Calculated properties

| compound | symmetry | case | functional | result |
|---|---|---|---|---|
| Cd2HgSSe2 | Cmc21 | (010) surface, 11.0 Å film | HSE06 | ionization potential (IP) 6.18 eV |
| Ca₃Mg₄Y₂ | - | (0001) surface slab, ~10 Å thick, indexed on the ordered crystal's axes, outermost Ca replaced by Ba | PBEsol+SOC | vacuum work function 1.93 eV |